[r2SCAN] Ga4P2AsSb (P3m1): energy of formation = -0.36 eV per atom
[HSE06] Cd6SeTe5 (P3m1): energy of formation = -0.62 eV per atom
[HSE06] AuAlSnS4 (I-4): energy of formation = -0.58 eV per atom
[PBEsol] VIr2Rh (P4/mmm): energy of formation = -0.47 eV per atom
[r2SCAN] LaCaNiCu (Amm2): energy of formation = -0.16 eV per atom
[MACE-MPA-0 (machine-learned potential)] Rh5Pb (R32): energy of formation = 0.10 eV per atom
[SG4] La3Zn2 (Immm): energy of formation = -0.16 eV per atom
[r²SCAN+D3(BJ)-ATM] Zr3Pd2PtZn3In3 (Imm2) (remark: doubtful: it includes the strain energy of another functional's geometry): energy of formation = -0.56 eV per atom
[PBEsol] Ba2CrO4 (I4/mmm): energy of formation = -2.53 eV per atom
[optB88-vdW] AlP3 (R-3m) (remark: doubtful: it includes the strain energy of another functional's geometry): energy of formation = -0.26 eV per atom
[PET-MAD-S 1.6 (machine-learned potential)] Nb6PtAl (Pm-3): energy of formation = -0.35 eV per atom
[SevenNet-0 (machine-learned potential)] CuPt7Ge2 (Cm): energy of formation = -0.23 eV per atom